crystal; symmetry; system; theory; isotropic ¹⁷O hyperfine coupling a [MHz]; axial ¹⁷O hyperfine coupling b (A∥ = a + 2b) [MHz]; quadrupole coupling eQVzz/h of ¹⁷O [MHz]; field-gradient asymmetry η; net spin on the atom (in its Voronoi cell) [electrons]; net s spin on the atom (in its PAW sphere) [electrons]
beta-Ga2O3; C2/m; interstitial N, charge +1, spin 1, about Cs symmetry, nucleus: O with 3 Ga at 1.84 to 1.94 Å, 3.4 Å from the atom with the most spin, mean of 2 alike; HSE06; -3.92; -1.38; 5.78; 0.42; 0.014; 0.001